Computed values

Compound & System & Theory & Remark & Result \\
\hline
(101)-oriented α-cristobalite SiO2 with surface concentrations of 2.4 × 10¹⁴ OSi(CH3)3/cm² and 2.4 × 10¹⁴ OH/cm² & surface O atom (bonded to H and Si, and to Sn of the adsorbate; 3.3 Å below the adsorbate-free surface's top heavy atom) beside intact adsorbed SnCl4, surface coverage 0.61 nm⁻² & r2SCAN+rVV10 & one of several forms of this termination & bond length O-H 0.97 Å; bond length O-Si 1.67 Å; bond length O-Sn (to the adsorbate) 2.40 Å \\
a-InGaZnO4 functionalized with OH at 6.9 groups/nm² & O atom (in C2H6AlO; bonded to H and Al; accepting an H bond from O) of the adsorbed product of the step O-AlEt2* + H2O → O-AlEt(OH)* + C2H6 (earlier: AlEt3 monomer binds at O-H and loses Et as C2H6), surface coverage 0.86 nm⁻² & r2SCAN+rVV10 & one small patch, and a learned potential made the glass; the surface is metastable, as it has a lower form; the product may have lower forms & bond length O-H 0.96 Å; bond length O-Al 1.74 Å; hydrogen-bond length from H to its acceptor (accepted from O) 1.78 Å; height above the adsorbate-free surface's top heavy atom -0.1 Å \\
aminated monoclinic HfO2(001), with 3.8 bridging NH2 and 3.8 bridging OH per nm² & surface O atom (bonded to H and 2 Hf; accepting an H bond from O, donating an H bond to O; 0.4 Å below the adsorbate-free surface's top heavy atom) beside reacted hexafluoroacetylacetone (enol) (split into C5HF6O2 (on Hf) and H (on O)), coverage 0.95 per nm² & r2SCAN+rVV10 & the surface is metastable, as it has a lower form; other products may be lower & bond length O-H 1.01 Å; shortest bond length O-Hf 2.11 Å; longest bond length O-Hf 2.12 Å; hydrogen-bond length from H to its acceptor (accepted from O) 1.62 Å; hydrogen-bond length from H to its acceptor (donated to O) 1.54 Å \\
clean (-111) face of ZrO2 in the monoclinic phase & surface O atom (bonded to H and 2 Zr; 0.1 Å above the adsorbate-free surface's top heavy atom) beside reacted SiMe3(OH) (split into C3H9OSi (on Zr) and H (on O)), surface coverage 0.75 nm⁻² & r2SCAN+rVV10 & other products may be lower & bond length O-H 0.97 Å; shortest bond length O-Zr 2.17 Å; longest bond length O-Zr 2.23 Å \\
2H-WSe2 & oxygen incorporated on the selenium sublattice next to the hydrogen interstitial, 2H polytype, lattice parameters from experiment, C3v defect in the +1 charge state & r2SCAN meta-GGA & - & bond length O-H (at the defect) 0.972 Å; net spin moment 0 μB \\
(0001)-oriented α-Al2O3 with its surface hydroxylated to 15.3 bridging OH per nm² & surface O atom (bonded to H and 2 Al, and to Zr of the adsorbate; donating 2 H bonds to O; level with the adsorbate-free surface's top heavy atom) beside the adsorbed product of the step O-H* + Zr(NEtMe)4 → O-Zr(NEtMe)3* + HNEtMe, surface coverage 0.73 nm⁻² & r2SCAN+rVV10 & the product may have lower forms & bond length O-H 0.98 Å; shortest bond length O-Al 1.84 Å; longest bond length O-Al 2.03 Å; bond length O-Zr (to the adsorbate) 2.45 Å; shortest hydrogen-bond length from H to its acceptor (donated to O) 2.04 Å \\
hydroxylated wurtzite ZnO(10-10) with 3.0 on-top OH, 3.0 μ-OH and 3.0 H2O per square nanometre & surface O atom (bonded to H, and to Si of the adsorbate; accepting an H bond from O, donating an H bond to Cl; 0.9 Å above the adsorbate-free surface's top heavy atom) beside reacted SiMe3Cl (split into C3H10OSi (with OH from the slab, with no bond to the surface) and Cl (on Zn)), surface coverage 0.75 nm⁻² & r2SCAN+rVV10 & other products may be lower & bond length O-H 0.97 Å; bond length O-Si (to the adsorbate) 1.68 Å; hydrogen-bond length from H to its acceptor (accepted from O) 1.75 Å; hydrogen-bond length from H to its acceptor (donated to Cl) 2.26 Å \\